First-principles data

1. Mo₂Ta (P3̄m1): HSEsol N(E) within ~0.4 eV of E_F 0.440 states/eV per atom
2. WTaS₃Se (P1), Bi incorporated on the Se sublattice (BiSe) (next to 2 Ta and 1 W), 1 of 4 replaced: r²SCAN+D3(BJ) N(E) within ~0.4 eV of E_F 0.358 states/eV per atom
3. BiAu₅Mg (P4/mmm), neutral Au on the Bi site (AuBi), 28-atom host supercell: OFR2 N(E) within ~0.4 eV of E_F 0.360 states/eV per atom
4. Sc2AsSe (P4/mmm), neutral Se vacancy, 32-atom cell: DFT-PBEsol N(E) within ~0.4 eV of E_F 0.405 states/eV per atom
5. NbZr₆C₇ (R3̄m): SG4 N(E) within ~0.4 eV of E_F 0.219 states/eV per atom
6. SnGe (Cm), neutral vacancy on the Ge sublattice (VGe) (next to 1 Ge and 3 Sn), 36-atom host supercell: DFT-PBEsol N(E) within ~0.4 eV of E_F 0.268 states/eV per atom
7. Ni₂VSi₃ (R3m), neutral Si on the Ni site (Si_Ni) (next to 5 Si and 3 V), 24-atom host supercell: OFR2 N(E) within ~0.4 eV of E_F 0.546 states/eV per atom
8. Al₁₁Co (P3̄m1), neutral Al on the Co site (AlCo), 48-atom host supercell: MS0 N(E) within ~0.4 eV of E_F 0.401 states/eV per atom, spin polarization ratio near the Fermi energy -0.47 %, highest spin magnetic moment among all atomic sites 0.767 μ_B